hexagonal Nb₃PSe₃ in P6₃/m, hexagonal | r²SCAN | shear modulus μ: 55.7 GPa | modulus of elasticity in tension: 137 GPa | Poisson's ratio ν: 0.23 | density ρ: 6.14 g/cc | bulk modulus of elasticity: 83.9 GPa | universal elastic anisotropy (A_U): 0.22
tetragonal MnPt₉Al₂ in P4/mmm, tetragonal | r²SCAN | shear modulus μ: 90.3 GPa | modulus of elasticity in tension: 241 GPa | Poisson's ratio ν: 0.33 | density ρ: 17.4 g/cc | bulk modulus of elasticity: 240 GPa | universal elastic anisotropy (A_U): 0.37
triclinic C₆H₁₂Cl₆N₈O₂P₆ in P-1, triclinic | r2SCAN+rVV10 | shear modulus μ: 6.1 GPa | modulus of elasticity in tension: 15.9 GPa | Poisson's ratio ν: 0.30 | density ρ: 2.04 g/cc | bulk modulus of elasticity: 13.0 GPa | universal elastic anisotropy (A_U): 4.2
cubic SrTl₃ in Pm-3m, cubic | r²SCAN | shear modulus μ: 15.4 GPa | modulus of elasticity in tension: 40.0 GPa | Poisson's ratio ν: 0.30 | density ρ: 9.61 g/cc | bulk modulus of elasticity: 33.1 GPa | universal elastic anisotropy (A_U): 0.28
monoclinic MgNi₃(P₂O₇)₂ in P2₁/c, monoclinic | r2SCAN+U | shear modulus μ: 58.1 GPa | modulus of elasticity in tension: 150 GPa | Poisson's ratio ν: 0.29 | density ρ: 3.95 g/cc | bulk modulus of elasticity: 115 GPa | universal elastic anisotropy (A_U): 0.26
DyZnPO in R-3m | r²SCAN | shear modulus μ: 63.3 GPa | modulus of elasticity in tension: 160 GPa | Poisson's ratio ν: 0.26 | density ρ: 6.98 g/cc | bulk modulus of elasticity: 111 GPa | universal elastic anisotropy (A_U): 0.09
Cs2V4O9 in I-42d | r2SCAN+U | shear modulus μ: 20.2 GPa | modulus of elasticity in tension: 52.3 GPa | Poisson's ratio ν: 0.30 | density ρ: 4.06 g/cc | bulk modulus of elasticity: 41.6 GPa | universal elastic anisotropy (A_U): 1.2
γ-Li₂BeSiO₄ | r²SCAN | shear modulus μ: 69.8 GPa | modulus of elasticity in tension: 174 GPa | Poisson's ratio ν: 0.25 | density ρ: 2.65 g/cc | bulk modulus of elasticity: 114 GPa | universal elastic anisotropy (A_U): 0.37; vs experiment: Li2BeSiO4 (liberite, Pc): density 2.69 g/cm³ (measured specific gravity)
C8H16Br4S4Sn in Cmcm | r2SCAN+rVV10 | shear modulus μ: 8.5 GPa | modulus of elasticity in tension: 21.5 GPa | Poisson's ratio ν: 0.26 | density ρ: 2.67 g/cc | bulk modulus of elasticity: 14.1 GPa | universal elastic anisotropy (A_U): 1.7
tetragonal ScHfRu₂ in P4/mmm, tetragonal | r²SCAN | shear modulus μ: 87.8 GPa | modulus of elasticity in tension: 226 GPa | Poisson's ratio ν: 0.29 | density ρ: 10.7 g/cc | bulk modulus of elasticity: 180 GPa | universal elastic anisotropy (A_U): 0.38
cubic MoMnFeAl in F-43m, cubic | r²SCAN | shear modulus μ: 92.0 GPa | modulus of elasticity in tension: 229 GPa | Poisson's ratio ν: 0.25 | density ρ: 7.23 g/cc | bulk modulus of elasticity: 150 GPa | universal elastic anisotropy (A_U): 0.73
hexagonal CsMo₃Se₃ in P6₃/m, hexagonal | r2SCAN+rVV10 | shear modulus μ: 20.2 GPa | modulus of elasticity in tension: 51.1 GPa | Poisson's ratio ν: 0.27 | density ρ: 6.15 g/cc | bulk modulus of elasticity: 28.9 GPa | universal elastic anisotropy (A_U): 4.2; vs experiment: density 6.15 g/cm³ (X-ray density)
monoclinic In₅Sn in C2/m, monoclinic | r²SCAN | shear modulus μ: 11.5 GPa | modulus of elasticity in tension: 31.7 GPa | Poisson's ratio ν: 0.37 | density ρ: 7.09 g/cc | bulk modulus of elasticity: 41.8 GPa | universal elastic anisotropy (A_U): 4.3
monoclinic CaMnTi(PO₄)₃ in Cc, monoclinic | r2SCAN+U | shear modulus μ: 42.2 GPa | modulus of elasticity in tension: 114 GPa | Poisson's ratio ν: 0.35 | density ρ: 3.09 g/cc | bulk modulus of elasticity: 125 GPa | universal elastic anisotropy (A_U): 0.96
tetragonal CaPt₃As in P4/nmm, tetragonal | r²SCAN | shear modulus μ: 55.1 GPa | modulus of elasticity in tension: 146 GPa | Poisson's ratio ν: 0.33 | density ρ: 12.6 g/cc | bulk modulus of elasticity: 138 GPa | universal elastic anisotropy (A_U): 0.22
orthorhombic CrPO₄ in Imma, orthorhombic | r2SCAN+U | shear modulus μ: 77.6 GPa | modulus of elasticity in tension: 192 GPa | Poisson's ratio ν: 0.24 | density ρ: 3.43 g/cc | bulk modulus of elasticity: 120 GPa | universal elastic anisotropy (A_U): 0.40
orthorhombic ZrMn₂BC in Cmcm, orthorhombic | r²SCAN | shear modulus μ: 122 GPa | modulus of elasticity in tension: 302 GPa | Poisson's ratio ν: 0.24 | density ρ: 6.69 g/cc | bulk modulus of elasticity: 190 GPa | universal elastic anisotropy (A_U): 0.33
ZnIn2Se4 in I-4 | r2SCAN+rVV10 | shear modulus μ: 20.1 GPa | modulus of elasticity in tension: 51.3 GPa | Poisson's ratio ν: 0.28 | density ρ: 5.41 g/cc | bulk modulus of elasticity: 38.5 GPa | universal elastic anisotropy (A_U): 1.2; vs experiment: density 5.443 g/cm³ (tetragonal, calculated from measured lattice constants)
triclinic Cr₂Ti₅O₁₃ in P-1, triclinic | r2SCAN+U | shear modulus μ: 112 GPa | modulus of elasticity in tension: 284 GPa | Poisson's ratio ν: 0.27 | density ρ: 4.43 g/cc | bulk modulus of elasticity: 202 GPa | universal elastic anisotropy (A_U): 0.62
orthorhombic Ag₂MnGeSe₄ in Pmn2₁, orthorhombic | r2SCAN+rVV10 | shear modulus μ: 12.5 GPa | modulus of elasticity in tension: 34.7 GPa | Poisson's ratio ν: 0.39 | density ρ: 5.48 g/cc | bulk modulus of elasticity: 50.3 GPa | universal elastic anisotropy (A_U): 0.43
cubic LiTl₂MoF₆ in Fm-3m, cubic | r2SCAN+U | shear modulus μ: 18.1 GPa | modulus of elasticity in tension: 48.8 GPa | Poisson's ratio ν: 0.34 | density ρ: 7.11 g/cc | bulk modulus of elasticity: 52.1 GPa | universal elastic anisotropy (A_U): 1.0
tetragonal LaRhGeO in P4/nmm, tetragonal | r²SCAN | shear modulus μ: 45.3 GPa | modulus of elasticity in tension: 117 GPa | Poisson's ratio ν: 0.29 | density ρ: 7.41 g/cc | bulk modulus of elasticity: 88.6 GPa | universal elastic anisotropy (A_U): 0.84
B2 YRh | r²SCAN | shear modulus μ: 36.3 GPa | modulus of elasticity in tension: 98.7 GPa | Poisson's ratio ν: 0.36 | density ρ: 7.99 g/cc | bulk modulus of elasticity: 117 GPa | universal elastic anisotropy (A_U): 0.00
tetragonal Sc₂Ni₉Sn in P4/mmm, tetragonal | r²SCAN | shear modulus μ: 80.9 GPa | modulus of elasticity in tension: 209 GPa | Poisson's ratio ν: 0.29 | density ρ: 8.19 g/cc | bulk modulus of elasticity: 170 GPa | universal elastic anisotropy (A_U): 0.52